Calculated properties

Crystal  Symmetry  Case  Theory  Remark  Result
Al2AsSb  P-4m2  -1.2% biaxial strain in the (001) plane  DFT-PBEsol  -  ΔE vs. the undeformed cell 2.244 meV/atom; direction-averaged in-plane stress σip (positive for tension) -1.147 GPa
Al5GaAs6  P-4m2  -  DFT-HSE06  -  calculated band-gap energy 2.10 eV
ScGe2SbSe4S  Cm  -  DFT (LDA)  -  orientationally averaged effective hole mass (harmonic average) 0.181 m₀
Zn7CdS5Se3  P3m1  -  AM05  -  conduction-band effective mass 0.14 m₀
Ni3Nb  Pm-3m  -  optPBE-vdW  -  lowest zone-center optical phonon frequency (negative if imaginary) 153.7 1/cm
PbCa3S4  P4/mmm  at 6 GPa  DFT-r2SCAN  -  volume per atom 22.2 A^3/atom
Ru5TaSi4  P4/mmm  -0.75% biaxial strain in the (110) plane  DFT-r2SCAN  -  density of states N(E) averaged over approximately EF ± 0.2 eV 0.339 states/eV per atom; direction-averaged in-plane stress σip (positive for tension) -3.066 GPa
Mn8CN  Fm-3m  -  DFT-HSE06  -  lowest zone-center optical phonon frequency (negative if imaginary) 107.0 1/cm
AlTiGe  P-62m  -  DFT-PBEsol  without LO-TO splitting  highest-frequency Γ mode without LO–TO splitting 344 1/cm
PdAuIn2  P4/mmm  at 10 GPa  DFT-r2SCAN  -  volumetric strain -7.321 %
Sc3Al2N5  C2/m  -  r2SCAN+rVV10  doubtful: it includes the strain energy of another functional's geometry  enthalpy of formation -1.89 eV atom⁻¹
Sc2Se3  P21/m  -  PET-OMat-S (machine-learned potential)  -  B0 39 GPa
Zn3NiIr2Ti3  P-62m  on the lattice of Ti3Ir2NiAl3  DFT-r2SCAN  -  e-ph resistivity at 300 K (I ∥ ab) 119.2 micro-ohm cm; c-axis electron-phonon resistivity at 300 K 106.2 micro-ohm cm; λe-ph 0.567; electron mean free path at 300 K 2.540 nm
SnSiGe2  P3m1  -  PET-OMat-S (machine-learned potential)  -  volume per atom 25.8 A^3/atom
Ge7Si3  Imm2  -  PET-MAD-S 1.6 (machine-learned potential)  without LO-TO splitting  highest-frequency Γ mode without LO–TO splitting 398 1/cm
Li2SiSe3  Cc  -  DFT-HSE06  without LO-TO splitting  highest-frequency Γ mode without LO–TO splitting 485 1/cm
calcium indium oxide  Fd-3m  -2.4% biaxial strain in the (001) plane  DFT-HSE06  without LO-TO splitting  highest-frequency Γ mode without LO–TO splitting 615 1/cm
Al3Ga2IrSc3  P-62m  -  DFT-PBEsol  -  density of states N(E) averaged over approximately EF ± 0.2 eV 0.369 states/eV per atom; arithmetic mean of the Voigt and Reuss shear moduli 75.36 GPa; VRH Young's modulus 184.1 GPa; second-order elastic constant C11 191.4 GPa; second-order elastic constant C12 54.28 GPa; second-order elastic constant C13 75.40 GPa
InSbNAs  R3m  -  vdW-DF-C09  -  density of states N(E) averaged over approximately EF ± 0.2 eV 0.389 states/eV per atom
BiMgNaO4  I-4  at 20 GPa  DFT-PBEsol  -  lowest zone-center optical phonon frequency (negative if imaginary) 65.45 1/cm
PdCaF6  Fm-3m  -  DFT-r2SCAN  without LO-TO splitting  highest-frequency Γ mode without LO–TO splitting 635 1/cm
In3Sc5N8  Pmmm  -  GW (G0W0 from HSE06)  -  calculated band-gap energy 1.91 eV
Cd5STe4  Imm2  -  DFT-r2SCAN  -  theoretical density 5.554 g/cm3; average nearest-neighbor distance 2.722 Å; lattice constant a 4.540 Å; b 22.77 Å; unit cell dimension c 6.390 Å; average nearest-neighbor distance at the 4-coordinate Cd site 2.783 Å
SnVTa  Imma  -  WC  doubtful: it includes the strain energy of another functional's geometry  enthalpy of formation 0.10 eV atom⁻¹